{"formula": "MgMnCu2N", "sg": "P4/mmm", "xc": "LAK", "remark": "not the ground state; doubtful", "V/N [Å³/atom]": 13}
{"formula": "gold silver chloride (AuAgCl6)", "sg": "P312, #149", "case": "at 1.5 GPa", "xc": "HSE06", "dilatation ΔV/V [%]": -5.751}
{"formula": "Ag6SO6", "sg": "R-3", "xc": "r2SCAN0", "calculated band gap [eV]": 1.9}
{"formula": "AuAsTe", "sg": "C2/c", "xc": "HSE06", "calculated band gap [eV]": 1.0}
{"formula": "NiCo2Cu2Al intermetallic", "sg": "Imm2, #44", "xc": "HSEsol", "calculated band gap [eV]": 0.0}
{"formula": "yttrium gallium nitride (Y6Ga2N)", "sg": "Fm-3m, #225", "xc": "MACE-MPA-0 (machine-learned potential)", "lowest zone-centre optic mode frequency (negative when imaginary) [1/cm]": 15.93}
{"formula": "mercury tantalum oxide (HgTa2O6)", "sg": "P4_2/mnm, #136", "case": "-1.5% biaxial strain in the (001) plane", "xc": "HSE06", "calculated band gap [eV]": 3.8}
{"formula": "Ba2PdO2F2", "sg": "I4/mmm, #139", "xc": "PBEsol+DMFT", "long-time d-shell moment in the paramagnet (maximum over sites) [Bohr magnetons]": 0.054, "largest instantaneous d-shell magnetic moment [Bohr magnetons]": 0.828, "quasiparticle mass renormalisation": 1.113}
{"formula": "BeCd2S2Se", "sg": "I4mm, #107", "xc": "PBEsol+D3(BJ)", "remark": "doubtful: it includes the strain energy of another functional's geometry", "heat of formation [eV/atom]": -0.4}
{"formula": "MoZn4Cd2", "sg": "I4/mmm", "xc": "HSE06", "heat of formation [eV/atom]": 0.1}
{"formula": "C6H4S4", "sg": "P-1, #2", "case": "at 1.5 GPa", "xc": "PBEsol+D3(BJ)", "orientationally averaged effective hole mass (harmonic average) [m0]": 1.986}
{"formula": "lead gallium oxide (Pb2Ga2O5)", "sg": "Immm, #71", "xc": "evGW0@PBEsol", "calculated band gap [eV]": 3.5}
{"formula": "Ag2HgSnS2Se2", "sg": "Amm2, #38", "xc": "B3PW91", "calculated band gap [eV]": 1.0}
{"formula": "Y2IrCu3", "sg": "R-3m", "xc": "HSE06", "calculated band gap [eV]": 0.0}
{"formula": "cesium lead hafnium selenide (Cs2PbHfSe4)", "sg": "P2/m, #10", "xc": "PBEsol", "heat of formation [eV/atom]": -1.1}
{"formula": "anticotunnite lithium oxide", "case": "+0.75% uniaxial strain along [001]", "xc": "PET-MAD-S 1.6+D3(BJ) (machine-learned potential)", "elastic strain energy [meV atom⁻¹]": 0.211, "uniaxial tensile stress (negative in compression) [GPa]": 1.196}